Task: estimate the rev-vdW-DF2//r2SCAN+rVV10 result for the reaction Cl* + H* → HCl(g) (recombinative desorption) at the two atoms of one dimer (Si-Cl and Si-H) on otherwise clean Si(001)-2×1 with one Ge atom at the nearest like top-layer site not bonded to the site (cell cross-section 2.36 nm² parallel to the surface) (remark: r2SCAN+rVV10 missed its lab check on barriers; a lower path may exist; no saddle was found).
Answer: activation barrier 2.64 eV

Task: estimate the HSE06-D3(BJ)//r2SCAN+rVV10 result for the reaction Si-H* + Ru(PhEt)(Et-chd) → Si-Ru(Et-chd)(PhEt·H)* (Ru(PhEt)(Et-chd) = (1-ethyl-1,4-cyclohexadiene)(ethylbenzene)ruthenium) on Si(100)-(2×1):H with one H per dimer atom (cell footprint 1.18 nm²) (remark: r2SCAN+rVV10 missed its lab check on barriers; a higher saddle may lie on the way; a lower path may exist; crowded by its periodic images).
Answer: activation barrier (from the adsorbed state) 1.05 eV and transition-state energy (relative to the separated reactants) 0.26 eV

Task: estimate the ωB97M-V//r2SCAN+rVV10 with a CCSD(T) cluster correction result for the etch step (*NH)2(*O)SiF + HF(g) → (*NH)(*O)SiF2···*NH2 (HF adding across the Si-N back bond; NH in place of two of the site's O neighbours) on α-cristobalite SiO2(101) with 4.9 single silanols per nm² (1.63 nm² cell) (remark: r2SCAN+rVV10 missed its lab check on barriers; a lower path may exist).
Answer: activation barrier (from the adsorbed state) 0.99 eV, transition-state energy (relative to the separated reactants) 0.58 eV and reverse barrier 0.83 eV

Task: estimate the r2SCAN on r2SCAN+rVV10 geometries result for the reaction Al-O + H2O → Al-OH + H-O of one molecule with one Al-O bond in Al2O3 with an amorphous structure (one bond selected for low TS and product energies, r = 1.83 Å, CN(attacked Al) = 5 O, CN(leaving O) = 3 Al, angles to the bond at the leaving atom 118° and 148°) (remark: barely checked against measurements; a learned potential made the glass; other bonds change too; probably about 0.2 eV too low, to judge by coupled cluster on molecules; the search is unsure in glasses with a metal).
Answer: activation barrier (from the molecule's lowest state beside the bond) 0.11 eV

Q: What does RPBE//r2SCAN+rVV10 give for the reaction C2H5S* → C2H4 + SH* at a full inhibitor layer of diethyl sulfide (bound by Et2S → C2H5S* + C2H5*; 2.7 per nm²) on bare tungsten(110) (cell footprint 1.48 nm²) (remark: r2SCAN+rVV10 missed its lab check on layers' densities and losses; a higher saddle may lie on the way)?
A: The activation barrier is 1.58 eV.

Q: What does r2SCAN+rVV10 give for the reaction Hf(NMe2)4 → C8H23HfN4* + H* (by C-H scission; Hf(NMe2)4 = tetrakis(dimethylamido)hafnium) on bare molybdenum(110) (cell footprint 1.12 nm²) (remark: this method missed its lab check on barriers)?
A: The activation barrier (from the adsorbed state) is 0.47 eV and the transition-state energy (relative to the separated reactants) is -3.25 eV.

Q: What does rev-vdW-DF2//r2SCAN+rVV10 give for the reaction GeH4(g) → GeH3* + H* (dissociative adsorption; GeH3 goes to the C atom and H to the Si atom) at an atom of a step's edge and a top atom bonded to it (bare Si and bare C) on bilayer-stepped 4H-SiC(000-1), otherwise H-saturated (cell cross-section 2.62 nm² parallel to the surface) (remark: r2SCAN+rVV10 missed its lab check on barriers)?
A: The activation barrier (from the adsorbed state) is 0.35 eV, the transition-state energy (relative to the separated reactants) is 0.01 eV, the reverse barrier is 2.75 eV and the overall barrier (largest rise from any state to a later one) is 0.35 eV.

Task: estimate the ωB97M-V//r2SCAN+rVV10 result for the reaction NH3(g) → NH2* + H* (dissociative adsorption; NH2 goes to the Ga atom and H to the N atom) at two bonded surface atoms (bare Ga and bare N) on clean GaN:Sc (10-10) (one Sc on the closest like outermost-layer site not bonded to the site of interest) (cell cross-section 1.32 nm² parallel to the surface) (remark: r2SCAN+rVV10 missed its lab check on barriers; the adsorbed state is at another site).
Answer: activation barrier (from the adsorbed state) 1.01 eV